First-principles data

crystal, symmetry, functional, result
Sr2UN3, Fddd, r²SCAN, highest spin moment in any atom-centred sphere 0.95 μB; stabilization energy of the best altermagnetic state over the best competing magnetic state -9.4 meV per magnetic atom
FePt5Sb, #123, r²SCAN, highest spin moment in any atom-centred sphere 3.62 μB
Ce2HfNbN5, #36, r²SCAN, highest spin moment in any atom-centred sphere 0.73 μB; mean spin splitting ⟨ΔEs⟩ of the filled bands (topmost 1 eV) 0.013 eV; splitting between spin-up and spin-down bands averaged over the bottom 1 eV of empty states 0.014 eV; maximum current spin polarization 26 %; stabilization energy of the best altermagnetic state over the best competing magnetic state -1.4 meV per magnetic atom
Sr2PtRhO6, C2/m, r²SCAN, highest spin moment in any atom-centred sphere 0.49 μB
K2ReCl5F, I4mm, r2SCAN+rVV10, highest spin moment in any atom-centred sphere 1.34 μB
CdCo2F6, #162, r2SCAN+U, highest spin moment in any atom-centred sphere 2.65 μB
CoRuAsO6, #163, r2SCAN+U, highest spin moment in any atom-centred sphere 2.64 μB; stabilization energy of the best altermagnetic state over the best competing magnetic state -36 meV per magnetic atom
La2Fe3, #164, r2SCAN+rVV10, highest spin moment in any atom-centred sphere 2.63 μB
Fr2NaCrCl6, #225, r2SCAN+U+rVV10, highest spin moment in any atom-centred sphere 2.75 μB
Ca3Cu2O4Br2, #139, r2SCAN+U+rVV10, highest spin moment in any atom-centred sphere 0.57 μB
K2CeNpN4, #10, r²SCAN, highest spin moment in any atom-centred sphere 1.09 μB
C14H11GdN2O11, #2, r2SCAN+rVV10, highest spin moment in any atom-centred sphere 6.90 μB
Ti2RhPd9, #123, r²SCAN, highest spin moment in any atom-centred sphere 1.03 μB
NbNi14In, #123, r²SCAN, highest spin moment in any atom-centred sphere 0.97 μB
TiMnRu2, #225, r²SCAN, highest spin moment in any atom-centred sphere 3.56 μB
MnNbPdSe4, #8, r²SCAN, highest spin moment in any atom-centred sphere 4.15 μB
Ti10MnSb5, #97, r²SCAN, highest spin moment in any atom-centred sphere 3.26 μB
Cs2UOI5, #107, r2SCAN+U, highest spin moment in any atom-centred sphere 0.83 μB
Li4Y3VO8, C2, r2SCAN+U, highest spin moment in any atom-centred sphere 1.56 μB
TaVSe3, #12, r2SCAN+rVV10, highest spin moment in any atom-centred sphere 1.37 μB
V3(P2O7)2, P21/c, r2SCAN+U, highest spin moment in any atom-centred sphere 1.95 μB; mean spin splitting ⟨ΔEs⟩ of the filled bands (topmost 1 eV) 0.001 eV; splitting between spin-up and spin-down bands averaged over the bottom 1 eV of empty states 0.002 eV; stabilization energy of the best altermagnetic state over the best competing magnetic state 2.1 meV per magnetic atom
C6H8MnO4S2, #18, r2SCAN+rVV10, highest spin moment in any atom-centred sphere 4.11 μB; mean spin splitting ⟨ΔEs⟩ of the filled bands (topmost 1 eV) 0.002 eV; splitting between spin-up and spin-down bands averaged over the bottom 1 eV of empty states 0.012 eV; stabilization energy of the best altermagnetic state over the best competing magnetic state 0.0 meV per magnetic atom
Fr2AmCl8, #12, r2SCAN+rVV10, highest spin moment in any atom-centred sphere 5.09 μB
MgMnB14, #74, r²SCAN, highest spin moment in any atom-centred sphere 3.51 μB; mean spin splitting ⟨ΔEs⟩ of the filled bands (topmost 1 eV) 0.171 eV; splitting between spin-up and spin-down bands averaged over the bottom 1 eV of empty states 0.23 eV; stabilization energy of the best altermagnetic state over the best competing magnetic state 4.7 meV per magnetic atom
VPS4, #12, r2SCAN+rVV10, highest spin moment in any atom-centred sphere 1.64 μB
Cr2FeIr, #71, r²SCAN, highest spin moment in any atom-centred sphere 2.92 μB
MnPtF6, #148, r2SCAN+U, highest spin moment in any atom-centred sphere 4.20 μB
RhV3S6, P-1, r²SCAN, highest spin moment in any atom-centred sphere 1.43 μB
KBa3NpS6, #167, r2SCAN+rVV10, highest spin moment in any atom-centred sphere 2.38 μB; mean spin splitting ⟨ΔEs⟩ of the filled bands (topmost 1 eV) 0.012 eV; splitting between spin-up and spin-down bands averaged over the bottom 1 eV of empty states 0.002 eV; stabilization energy of the best altermagnetic state over the best competing magnetic state 1.3 meV per magnetic atom
MgCoIn, #47, r²SCAN, highest spin moment in any atom-centred sphere 1.41 μB
GdAuO3, #57, r²SCAN, highest spin moment in any atom-centred sphere 6.87 μB; stabilization energy of the best altermagnetic state over the best competing magnetic state -1.1 meV per magnetic atom
CeAuSn, #186, r²SCAN, highest spin moment in any atom-centred sphere 1.04 μB; stabilization energy of the best altermagnetic state over the best competing magnetic state -13 meV per magnetic atom